Simulation summary

compound; space group; system; expt.; theory; remark; surface energy [J m-2]
AlSc3N4; #12; (010) facet, t_film = 4.6 Å; -; r2SCAN; -; 3.09
Au3CuSn4; C2/m; (100) surface, 10.8 Å film; -; PW91; doubtful: it includes the strain energy of another functional's geometry; 0.94
magnesium metasilicate; #12; (001) facet, t_film = 22.1 Å; -; LDA; doubtful: it includes the strain energy of another functional's geometry; 2.01
SrAs2O6; #162; (11-20) facet, t_film = 9.8 Å; -; PBEsol; -; 0.89
CdMg5O6; #12; (100) facet, t_film = 4.6 Å; -; PBE; -; 2.31
GaAl2As3; #44; (010) facet, t_film = 6.1 Å; -; SCAN; doubtful: it includes the strain energy of another functional's geometry; 0.94
ilmenite magnesium metastannate; -; (0001) facet, t_film = 4.8 Å; -; rigid-ion Morse (force field); -; 0.92
SnAuNi2; #225; (110) facet, t_film = 8.6 Å; -; PBE; doubtful: it includes the strain energy of another functional's geometry; 0.88
chalcopyrite AGSe; -; (110) facet, t_film = 6.3 Å; -; r2SCAN; -; 0.36
Ga3PAsSb; Imm2; (010) surface, 6.1 Å film; -; WC; doubtful: it includes the strain energy of another functional's geometry; 0.71
hcp elemental silver; -; (10-10) facet, t_film = 4.9 Å; Ag (Fm-3m): mean surface energy 1.14 J/m² (crystal-vapour); PBEsol; -; 1.01
WMo2; Cmmm; (010) surface, 6.7 Å film; -; PBEsol; -; 3.42
B35 iron germanide; -; (10-10) facet, t_film = 14.3 Å; -; PBE; -; 1.44
MgIn3; I4/mmm; (100) surface, 9.2 Å film; -; PET-OMat-S (machine-learned potential); -; 0.41
HfZnO3; #161; (11-20) facet, t_film = 5.3 Å; -; PBEsol; -; 1.40
In2Au; #129; (100) facet, t_film = 3.5 Å; -; r2SCAN+rVV10; doubtful: it includes the strain energy of another functional's geometry; 0.66